Simulation summary

At the DFT (r2SCAN) level, N substituting for O (site 1 of 4) in CdZn6O7 [C2] (7.14% N) shows a total spin magnetic moment of the cell of 1 Bohr magnetons and a maximum spin magnetic moment on a single atom of 0.544 Bohr magnetons.

At the MS-B86bl level, Zr₂TaSi₂ [P4/mbm, No. 127] shows a DOS within ~0.4 eV of EF of 0.459 states/eV per atom.

According to DFT-PBEsol, P substituting for Te (site 1 of 5) in MgCd5SeTe5 [Pm] (1 in 10) has a calculated largest energy gap near the Fermi level of 0.750 eV and a calculated energy separation between the highest filled and lowest empty states of 0.000 eV.

According to r2SCAN+SOC, a (010)-oriented surface of MgCu₂SiSe₃Te [Cm, No. 8] (4.1 Å thick) has an E_vac − E_CBM of 3.66 eV.

At the DFT (r2SCAN) level, Si on the Bi site in BaBi₃ [Pm3̄m, No. 221] (1 out of 24) (remark: doubtful: the cell's symmetry or starting geometry may have kept it from a lower structure) shows a ⟨d⟩ from the doped site to its 12 NNs of 3.522 Å and a ΔV/V (per-atom volumes) of -0.932 %.

According to r2SCAN+rVV10, As on the Se site (3-fold site) in In₂ZrSe₃ [P2₁/m, No. 11] (1 out of 12) has a cell length a of 7.723 Å, a unit cell dimension b of 3.880 Å, a cell length c of 10.52 Å, a ⟨d⟩ from the doped site to its 3 NNs of 2.731 Å and a ΔV/V (per-atom volumes) of -3.344 %.

At the MS-B86bl level, MoBiF₆ [R3̄, No. 148] shows a maximum spin magnetic moment on a single atom of 2.591 Bohr magnetons.

According to r2SCAN+SOC, Li on the Au site in TiAu₄ [C2/m, No. 12] (1 out of 24) (remark: doubtful: the average over energy may be far from the value at the Fermi level itself, and can even change the other way) has a DOS within ~0.4 eV of EF of 0.633 states/eV per atom.